Relaxed structures from a DFT study of the aqueous cleavage of the Ga-O bond of Ga(OH)2(H2O)-OGa(OH)2(H2O) (a cluster model of Ga2O3) by acetic acid; 3 further explicit waters

They can include metastable forms and fragments. Learned potentials proposed many of the starting structures.

An intermediate (2 C, 2 Ga, 18 H and 12 O atoms, singlet), relaxed in B3LYP-D4 in a continuum of water:
34
pbc="F F F"
O -3.433 -0.246 0.674
Ga -2.518 -0.252 -0.935
O -1.652 -1.871 -1.294
O -3.453 0.301 -2.418
O -1.072 0.956 -0.607
Ga 0.809 0.513 -0.227
O 1.401 1.517 -1.732
O 0.903 -1.243 -1.202
O 0.192 -0.546 1.38
O 2.738 0.438 0.655
C 2.456 1.467 1.347
C 3.418 2.032 2.343
O 1.3 1.981 1.18
O 2.014 -0.364 -3.479
O -0.89 -2.966 1.035
O -1.833 0.6 2.631
H -3.925 -1.066 0.831
H -2.029 -2.356 -2.043
H -0.03 -1.592 -1.339
H -4.181 0.894 -2.179
H 2.125 2.119 -1.511
H 1.295 -1.103 -2.108
H -0.14 -1.478 1.235
H -0.527 -0.086 1.908
H -1.083 1.691 -1.241
H 3.192 1.578 3.323
H 3.288 3.119 2.433
H 4.451 1.781 2.075
H 1.834 0.473 -2.957
H 1.412 -0.331 -4.238
H -0.246 -3.674 0.88
H -1.245 -2.733 0.139
H -2.059 0.175 3.472
H -2.508 0.27 1.972

An intermediate (2 C, 2 Ga, 18 H and 12 O atoms, singlet), relaxed in B3LYP-D4 in a continuum of water:
34
pbc="F F F"
O -3.399 0.245 -0.337
Ga -1.941 0.086 -1.466
O -1.788 -1.664 -2.078
O -1.788 1.246 -2.904
O -0.386 0.286 -0.412
Ga 1.114 -0.863 0.071
O 2.541 -2.021 0.45
O 0.68 -2.07 -1.538
O -0.249 -1.965 1.216
O -0.238 1.615 1.861
C 0.89 1.221 2.246
C 1.516 1.798 3.492
O 1.571 0.316 1.642
O -2.269 -0.446 2.065
O 2.24 0.344 -1.183
O 0.911 1.346 -3.253
H -3.739 1.152 -0.296
H -2.058 -1.762 -3.004
H 0.872 -3 -1.344
H -2.149 2.125 -2.714
H 3.002 -1.728 1.249
H -0.297 -2.017 -1.822
H -1.031 -1.432 1.557
H 0.157 -2.389 1.988
H -0.502 0.892 0.368
H 2.564 2.071 3.296
H 1.52 1.02 4.273
H 0.957 2.669 3.853
H -1.713 0.338 2.231
H -2.76 -0.207 1.236
H 3.027 -0.105 -1.531
H 1.733 0.697 -1.978
H -0.08 1.336 -3.157
H 1.091 0.868 -4.077

The products' complex (2 C, 2 Ga, 18 H and 12 O atoms, singlet), relaxed in B3LYP-D4 in a continuum of water:
34
pbc="F F F"
O -1.441 -3.419 -0.132
Ga -2.026 -1.679 -0.339
O -0.937 -0.859 -1.716
O -3.706 -1.397 -1.028
O -1.638 -0.855 1.278
Ga 1.971 -0.292 0.483
O 0.826 -1.208 1.709
O 1.561 -1.035 -1.164
O 3.631 -0.542 1.204
O 1.269 1.486 0.612
C 1.932 2.327 -0.151
C 1.417 3.738 -0.168
O 2.901 1.946 -0.815
O -1.439 1.884 0.873
O 0.815 -3.769 1.235
O -1.573 1.686 -1.848
H -1.605 -3.971 -0.911
H 0.069 -0.917 -1.532
H -0.036 -3.731 0.711
H -4.398 -1.666 -0.407
H 0.902 -2.214 1.614
H -2.47 1.806 -2.197
H 4.318 -0.103 0.681
H -0.191 -1.021 1.569
H -1.748 0.119 1.217
H 0.462 3.751 -0.717
H 2.13 4.406 -0.665
H 1.213 4.081 0.856
H -1.695 2.639 1.423
H -0.456 1.834 0.914
H 0.628 -4.337 1.997
H 2.12 -0.685 -1.874
H -1.639 1.881 -0.881
H -1.167 0.117 -1.832

A reactant or product on its own (2 Ga, 8 H and 7 O atoms, singlet), relaxed in B3LYP-D4 in a continuum of water:
17
pbc="F F F"
O 0.271 0.857 1.894
Ga 0.544 -0.886 1.274
O 1.092 -2.035 2.58
O -1.275 -1.472 0.654
O 1.384 -0.716 -0.335
Ga 0.503 0.345 -1.529
O -1.219 -0.369 -1.672
O 1.215 0.854 -3.129
O 0.251 1.994 -0.411
H -0.463 0.95 2.52
H 1.284 -2.917 2.226
H -1.437 -1.053 -0.268
H -2.017 -1.217 1.229
H -1.894 0.267 -1.954
H 2.122 1.181 -3.028
H -0.537 2.523 -0.62
H 0.176 1.695 0.568
